reaction Rh(cod)Cp(g) + 69/4 O2(g) → Rh(s) + 13 CO2(g) + 17/2 H2O(g), cod: 1,5-cyclooctadiene by RPBE//rev-vdW-DF2 (remark: this method missed its lab check, putting depositions too far uphill) => reaction energy (electronic) -71.04 eV, reaction free energy at 200 °C with each gas at 1 bar -72.72 eV, reaction free energy at 300 °C with each gas at 1 bar -73.15 eV, reaction free energy at 400 °C with each gas at 1 bar -73.60 eV
a-MoO₃ vs. a-SiO₂ substrate pair (the former modeling Mo native oxide with 4.1 OH/nm², the latter with 4.1 OH/nm²), initial uptake of bis(acetylacetonato)dicarbonylruthenium with no inhibitor, precursor pressure of 10 Pa by transition-state theory on rev-vdW-DF2//r2SCAN+rVV10 (no better than guessing on published processes) (remark: this method missed its lab check on sticking probabilities; first steps on ideal surfaces, not a film's selectivity; one patch of a glass that a learned potential made; the slab has a lower form; this approach missed its lab check on selectivity; uptake on SiO2 is rough; uptake on oxidised Mo is rough) => decimal log of the ratio of uptake rates on oxidized Mo and on SiO₂ at 250 °C 4.4, decimal log of the ratio of uptake rates on oxidized Mo and on SiO₂ at 350 °C 2.7
tungstenite (WS₂) in P6₃/mmc, point defect Tiᵢ by DD-RSH-CAM (remark: a lower state may be missing; a less sure level; may be too deep; less sure for a partly filled d or f shell; a charge may not be stable; this method missed its lab check) => donor level (0/+1) above Ev 1.42 eV, donor level (0/+1) below Ec 0.20 eV
a-HfO₂ (6.7 OH/nm²), reaction OH* + PhSH → SPh* + H2O (PhSH = benzenethiol), 1.19 nm² periodic slab, gas held at 10 Pa by transition-state theory on HSE06-D3(BJ)//r2SCAN+rVV10 (remark: r2SCAN+rVV10 missed its lab check on sticking probabilities; an approximate top, which may be no true saddle; one patch of a glass that a learned potential made; with estimated vibrations) => decadic logarithm of the rate coefficient in s⁻¹ for reaction out of the adsorbed state at 250 °C 11.9
amorphous indium gallium zinc oxide with an atomic ratio of In:Ga:Zn = 2:1:1, O atom (neighbours Ga at 1.83 Å (which has 4 O), Zn at 2.05 Å (4 O), In at 2.10 Å (6 O), Ga at 2.25 Å (5 O)), sample 6, generated by quenching, no defect introduced by r2SCAN ΔSCF (remark: not checked against measurements; a learned potential made the glass) => ΔEB(O 1s) with respect to the pristine-film O average 0.00 eV
B substituting for Si at the coincidence interface of tetragonal MoSi2(110) with Ti-terminated TiN(111), substituting for Si 3.5 Å from the interface plane, one solute atom per 0.71 nm², matched at 4:9 surface cells, rotated by 0.1°, TiN strained by 0.9% and 0.6% by r²SCAN (remark: not checked against measurements; an idealized interface, with no sites tried inside the TiN) => solute binding energy relative to a substitutional site in bulk MoSi₂, negative if bound -0.28 eV
alpha-GeSe, point defect N_Se by HSE (remark: not converged with the cell's size; a charge may not be stable; not checked against measurements) => emission FWHM at room temperature for electron capture in charge state 0 0.35 eV
bare Cu(111) slab, reaction HfCp(NMe2)3 → C11H22HfN3* + H* (by C-H scission; HfCp(NMe2)3 = (cyclopentadienyl)tris(dimethylamido)hafnium) at a full inhibitor layer of CF3COOH (bound by CF3COOH → C2O2F3* + ½ H2; 6.1 per nm²), less one molecule per cell,, 1.48 nm² periodic slab, gas held at 10 Pa by transition-state theory on rev-vdW-DF2//r2SCAN+rVV10 (remark: not checked against measurements; an unconfirmed saddle; the adsorbed precursor is ionized, so this holds only at about one per cell; the inhibitors move aside, over an unknown barrier; with estimated vibrations) => Arrhenius activation energy at 250 °C, relative to the adsorbed state 0.98 eV, decadic logarithm of the rate coefficient in s⁻¹ for reaction out of the adsorbed state at 250 °C 3.3
N dangling bond bonded to three Ga, close to the interface of Si₃N₄ on polar GaN faces, d = 1.0 Å into GaN, interface 2: N-polar GaN(000-1)/Si₃N₄ by TASK (remark: one site in one model; the same calculation in HSE06 failed its lab check on Si and SiC) => E(0/-1) − EV, with EV of GaN 0.91 eV
cubic BAs in F-43m, point defect Al_B, neutral defects, 1 × 10²⁰ cm⁻³, 300 K, RTA by r2SCAN + T-matrix and Boltzmann transport (remark: this method missed its lab check) => upper cutoff frequency for 50% of the cumulative phonon thermal conductivity 3.4 THz, phonon mean free path at 50% cumulative thermal conductivity 260 nm
aqueous cleavage of the Si-O bond of Si(CH=CH2)(OH)2-OSiH3 (a cluster model of a low-k film or a silane's monolayer) by F⁻, plus 3 explicit H2O, etchant conc. 1 M, proceeding associatively by ωB97M-V/C-PCM//B3LYP-D4 (remark: this method missed its lab check) => ΔG(separated reactants → reactant complex) at 25 °C 11.0 kJ mol⁻¹, Gibbs free energy of the first transition state (Si-F bond formation) relative to the separated reactants at 25 °C 37.3 kJ mol⁻¹, free energy of the adduct intermediate relative to the isolated reactants at 25 °C 31.8 kJ mol⁻¹, Gibbs free energy of TS2 (Si–O bond cleavage) relative to the separated reactants at 25 °C 56.4 kJ mol⁻¹, free energy of the product complex with respect to the isolated reactants at 25 °C 26.2 kJ mol⁻¹
a-InGaZnO₄, O atom (bonded to 2 Ga and 1 Zn; 3.82 Å from the defect) at interstitial H (charge -1; as H on metal; nearest metals Ga at 1.8 Å, In at 2.0 Å, Ga at 2.9 Å, In at 2.9 Å and In at 3.0 Å) by HSE06 on r2SCAN geometries (remark: such values missed their lab check; a learned potential made the glass; usually not the lowest form at this charge) => ¹⁷O quadrupolar coupling constant C_Q 4.74 MHz